Calculated properties

When tetragonal Ga5PtCo4 (#83) is calculated with r²SCAN, the largest site-resolved magnetic moment is 0.97 Bohr magnetons, the saturation magnetization is 0.00 T, the spin polarization ratio at the Fermi energy (absolute value) is 0.00 % and the ferromagnetic stabilization energy relative to the lowest competing magnetic order is -10 meV per magnetic atom. We ran Boltzmann equation in PET-MAD, on a structure that the potential relaxed and DFT didn't on Cs6LuScB4O12 (P1) (temperature: 300) and found that its κC/(κP + κC) at 300 K (phonon BTE, ML potential) is 49.44 %, its 4-phonon scattering normalised by total scattering for heat-transporting modes at 300 K (phonon Boltzmann equation, MLFF) is 16.8 %, its Λ50 at 300 K (phonon BTE, MLIP) is 10.5 nm, its κL along a at 300 K (MLIP, BTE) is 0.56 W m-1 K-1, its lattice thermal conductivity along the b axis at 300 K from the Boltzmann transport equation with a machine-learning potential is 0.51 W m-1 K-1 and its phonon thermal conductivity along the c axis at 300 K from the BTE with an ML potential is 0.34 W m-1 K-1.